Crystal; Symmetry; Case; Method; Maximum first-shell bond length around iron [Å]; (001) out-of-plane strain [%]
FeAuSb4; P2/m; +1.5% biaxial strain in the (001) plane; r2SCAN; 2.583; -0.699